| Crystal | Symmetry | System | Method | Remark | E_vac − E_CBM [eV] | measured |
|---|---|---|---|---|---|---|
| (11-20) TaWN2 surface | P3m1 | 6.1-Å-thick slab | r²SCAN | - | 3.80 | - |
| (11-20) In2AlAsSb2 surface | P3m1 | 9.0-Å-thick slab | PBE | - | 3.85 | - |
| ScInN2 | R-3m | (11-20) surface, 14.8 Å film | r2SCAN+D3(BJ) | - | 3.47 | - |
| (001) rock-salt AgCl surface | - | 16.8-Å-thick slab | PBEsol | - | 4.73 | AgCl (Fm-3m): electron affinity 3 eV |
| (100) ordered In0.6Al0.4P surface | I-4m2 | 8.1-Å-thick slab | r²SCAN | - | 4.06 | - |
| (110) cubic SrF2 surface | - | 8.0-Å-thick slab | PBEsol | - | 0.86 | - |
| (0001) beta-Si3N4 surface | - | 4.4-Å-thick slab | PBE0@PBE | - | 3.70 | Si3N4 (amorphous): electron affinity 2 eV |
| (11-20) ordered Mg0.5Zn0.5O surface | P3m1 | 6.6-Å-thick slab | PBE | - | 3.63 | - |
| BN | P-6m2 | 2D form, thickness 1 layer | SCAN | - | 0.84 | BN (cubic, F-43m): electron affinity -0.3 eV |
| Sn2Pt2Se5S3 | - | sheet | PBE | doubtful: the reference from which the result counts may be unsound | 4.57 | - |
| ordered Bi2S1.5Se1.5 | Pm | 2D form, thickness 1 layer | LDA | - | 4.66 | - |
| InAlP2 | R3m | (11-20) surface, 9.9 Å film | revPBE+D3(BJ) | - | 4.17 | - |
| WSSe | R3m | 2D form, 2L | PBE+D3(BJ) | doubtful | 4.68 | - |
| (010) ordered Hf0.5Zr0.5O2 surface | Pmmn | 5.4-Å-thick slab | r²SCAN | - | 1.94 | - |
| 3C-SiC | F-43m | (110) surface, 7.7 Å film, hydrogen-capped | LDA | - | 3.32 | - |
| Hf2S2TeSe | - | 2D form | SCAN | - | 5.17 | - |